Task: estimate the PBEsol+SOC result for Ru4Cr3V in Im-3m (remark: doubtful: the cell and its end members may not have kept one structure).
Answer: ΔH_mix relative to VRu (Pm-3m) and CrRu (Pm-3m) -15.19 meV atom⁻¹